Calculated properties

La$_{4}$NiPd$_{3}$ (Pmm2)
functional: r²SCAN
elastic constant (C11): 91.9 GPa
elastic constant (C12): 55.6 GPa
elastic constant (C13): 53.8 GPa
elastic constant (C22): 88.0 GPa
elastic constant (C23): 65.8 GPa
elastic constant (C33): 80.9 GPa

cubic KMgCl$_{3}$
functional: r²SCAN
elastic constant (C11): 66.8 GPa
elastic constant (C12): 20.5 GPa
elastic constant (C44): 20.2 GPa

Ti$_{2}$VO$_{5}$(OH) (P2$_{1}$/c)
functional: r2SCAN+U
elastic constant (C44): 89.7 GPa
elastic constant (C55): 76.4 GPa
elastic constant (C66): 77.5 GPa
elastic constant (C15): -8.4 GPa
elastic constant (C25): 25.8 GPa
elastic constant (C35): -16.9 GPa

Pd$_{3}$Ag$_{2}$Au$_{6}$ (C2/m)
functional: r²SCAN
elastic constant (C44): 57.9 GPa
elastic constant (C55): 34.2 GPa
elastic constant (C66): 50.6 GPa
elastic constant (C15): -15.1 GPa
elastic constant (C25): -2.1 GPa
elastic constant (C35): 15.0 GPa